Compound, Space group, System, Method, ρph(300 K) in the ab plane [uOhm cm], 300 K lattice-scattering resistivity along c [uOhm cm], Electron-phonon coupling strength λ, Mean free path of electrons at 300 K [nm]
SrMgAuAg, R3m, -, DFT (r2SCAN), 8.081, 21.75, 0.297, 13.76
RhPd, P-3m1, -, DFT (r2SCAN), 15.96, 17.14, 0.476, 3.914
Rh3Al, P4/mbm, -, DFT (r2SCAN), 19.57, 14.66, 0.336, 5.976
SrCd2Si2, I4/mmm, -, DFT (r2SCAN), 32.75, 44.65, 0.367, 9.422
Ti2Ru3IrAl2, P4/mmm, -, DFT (r2SCAN), 6.546, 10.74, 0.146, 22.98
LiAuSn, P63/mmc, -, DFT (r2SCAN), 22.81, 19.85, 0.792, 6.819
Ag2LaAs2, P-3m1, -, DFT (r2SCAN), 25.56, 26.34, 0.357, 6.676
IrPt3, P4/mmm, -, DFT-PBEsol, 10.58, 13.34, 0.529, 4.641
ZrGa2Ge, P4/mmm, -, DFT-PBEsol, 26.91, 36.05, 1.236, 3.423
NbZn2Mg, P4/mmm, on the lattice of NbZn2Al, DFT (r2SCAN), 12.84, 13.74, 0.188, 13.41
RuNiAgAl2, I4mm, +2.25% biaxial strain in the (001) plane, DFT (r2SCAN), 10.86, 15.22, 0.233, 11.67
PdNiAgIn2, P3m1, at 8 GPa, DFT (r2SCAN), 8.081, 13.14, 0.375, 10.58